reaction Ru(CH3)Cp(CO)2* → Ru(CH3)Cp(CO)* + CO* on Ru(0001) precovered with 7.5 CO per nm², 1.59 nm² cell
functional: harmonic transition-state theory on RPBE//rev-vdW-DF2
remark: may be too fast, as any rise to the separated fragments isn't counted; the reactant is unbound in this method, so this means little
log₁₀ of the forward rate constant kf (s⁻¹) at 200 °C: 10.3
log₁₀ of the forward rate constant kf (s⁻¹) at 300 °C: 10.7
log₁₀ of the forward rate constant kf (s⁻¹) at 400 °C: 11.1